| Crystal | System | Functional | Remark | Result |
|---|---|---|---|---|
| bare α-Al2O3(0001) | surface Al atom (bonded to 3 O, and to C of the adsorbate; 0.3 Å above the adsorbate-free surface's top heavy atom) beside the adsorbed product of the step CCTBA → CO* + C11H10Co2O5* (CCTBA dissociates at its Co-C bond), coverage 0.73 per nm² | r2SCAN ΔSCF on r2SCAN+rVV10 geometries | its lab check passed, but had no case like this; its calibration, in a metal, may not carry over; the product may have lower forms | Al 2p3/2 core ionization energy (relative to the vacuum level of the surface with no adsorbate, calibrated using one experimental peak) 78.67 eV |
| pristine AlN(10-10) | surface Al atom (bonded to 3 N, and to I of the adsorbate; 0.1 Å below the adsorbate-free surface's top heavy atom) beside reacted SiH2I2 (split into H2ISi (on Al and N) and I (on Al)), at a coverage of 1.08/nm² | r2SCAN ΔSCF on r2SCAN+rVV10 geometries | its lab check passed, but had no case like this; its calibration, in a metal, may not carry over; other products may be lower | Al 2p3/2 core ionization energy (relative to the vacuum level of the surface with no adsorbate, calibrated using one experimental peak) 77.80 eV |
| bare Al(111) surface | surface Al atom (bonded to 8 Al, and to Co of the adsorbate; 0.1 Å below the adsorbate-free surface's top heavy atom; one of 2 alike) beside the adsorbed product of the step CoCp2 → Co(C5H5)* + C5H5*, at a coverage of 0.91/nm² | r2SCAN ΔSCF on r2SCAN+rVV10 geometries | its lab check passed, but had no case like this; the product may have lower forms | Al 2p3/2 binding energy (referenced to the Fermi level, calibrated to one measured line) 72.27 eV; Al 2p3/2 binding energy shift relative to the substrate peak -0.38 eV; initial-state component of the Al 2p3/2 binding energy shift with respect to the substrate line -0.45 eV; relaxation contribution to the Al 2p3/2 chemical shift with respect to the substrate peak 0.07 eV |
| β-Si$_{3}$N$_{4}$(0001) slab terminated by 6.0 OH and 6.0 NH per square nanometer of surface | Al atom (bonded to 3 C, and to O of the surface) of intact adsorbed AlMe3, at a coverage of 0.67/nm² | HSE06 ΔSCF on r2SCAN+rVV10 geometries | its lab check passed, but had no case like this; the surface is metastable, as it has a lower form; its calibration, in a metal, may not carry over | Al 2p3/2 core ionization energy (relative to the vacuum level of the surface with no adsorbate, calibrated using one experimental peak) 77.82 eV |
| hydroxylated wurtzite ZnO(10-10) with 3.0 on-top OH, 3.0 μ-OH and 3.0 H$_{2}$O per square nanometre | Al atom (in AlCl2; bonded to 2 Cl, and to 2 O of the surface) of the adsorbed product of the step O-H* + AlCl3 → O-AlCl2* + HCl, at a coverage of 0.75/nm² | HSE06 ΔSCF on r2SCAN+rVV10 geometries | its lab check passed, but had no case like this; its calibration, in a metal, may not carry over; the product may have lower forms | Al 2p3/2 core ionization energy (relative to the vacuum level of the surface with no adsorbate, calibrated using one experimental peak) 79.24 eV |
| hydroxylated hexagonal La$_{2}$O$_{3}$(0001) (10.0 OH/nm²) | Al atom (in C3H7AlO; bonded to O, and to 3 O of the surface) of the adsorbed product of the step O-H* + O-AlMe(OiPr)* → (O)2Al(OiPr)* + CH4 (earlier: AlMe2(OiPr) monomer binds at O-H and loses Me as CH4), at a coverage of 0.83/nm² | r2SCAN ΔSCF on r2SCAN+rVV10 geometries | its lab check passed, but had no case like this; one of several forms of this termination; the surface is metastable, as it has a lower form; its calibration, in a metal, may not carry over; the product may have lower forms; a little less sure, as it converged slowly | Al 2p3/2 core ionization energy (relative to the vacuum level of the surface with no adsorbate, calibrated using one experimental peak) 76.61 eV |